Task: estimate the r²SCAN result for IrAuIn$_3$ (P2, monoclinic).
Answer: n(Ir 5d) per atom summed over filled states 8.2, centre of gravity of the occupied Ir 5d states with respect to the Fermi energy -2.42 eV, n(Au 5d) per atom summed over filled states 9.6, centre of gravity of the occupied Au 5d states with respect to the Fermi energy -4.75 eV, n(In 5s) per atom summed over filled states 1.2 and centre of gravity of the occupied In 5s states with respect to the Fermi energy -5.59 eV

Task: estimate the r²SCAN result for Ca$_5$ScAu$_6$ (Cmmm, orthorhombic).
Answer: n(Sc 3d) per atom summed over filled states 2.0, centre of gravity of the occupied Sc 3d states with respect to the Fermi energy -2.15 eV, n(Au 5d) per atom summed over filled states 9.8 and centre of gravity of the occupied Au 5d states with respect to the Fermi energy -4.79 eV

Q: What does r²SCAN give for Ti$_6$VBi$_2$ (P$\bar{6}$2m, hexagonal)?
A: The n(Ti 3d) per atom summed over filled states is 3.0, the centre of gravity of the occupied Ti 3d states with respect to the Fermi energy is -1.39 eV, the n(V 3d) per atom summed over filled states is 4.1, the centre of gravity of the occupied V 3d states with respect to the Fermi energy is -1.58 eV, the n(Bi 6s) per atom summed over filled states is 1.6 and the centre of gravity of the occupied Bi 6s states with respect to the Fermi energy is -11.92 eV.

Task: estimate the r²SCAN result for SrYPt$_2$P$_2$ (P$\bar{3}$m1, trigonal).
Answer: n(Y 4d) per atom summed over filled states 1.9, centre of gravity of the occupied Y 4d states with respect to the Fermi energy -3.27 eV, n(Pt 5d) per atom summed over filled states 9.1, centre of gravity of the occupied Pt 5d states with respect to the Fermi energy -3.71 eV, n(P 3p) per atom summed over filled states 4.0 and centre of gravity of the occupied P 3p states with respect to the Fermi energy -3.73 eV